Compound	Symmetry	Functional	Volume per atom [Å³/atom]
CsFe(SO4)2	P-3	r2SCAN+U	15.4
Al3Se2S2	C2/m	r2SCAN+rVV10	18.8
Sc4GeSe3	P2/c	r2SCAN	20.6
W3B2	P4/mbm	r2SCAN	11.5
Sr2MgCu2	Immm	r2SCAN+rVV10	26.1
Cr47C48P	P-62m	PBEsol	8.1
Ca8Y7Bi8ZrSe32	C2/m	r2SCAN	28.6
Li6WN4	P42/nmc	r2SCAN	9.9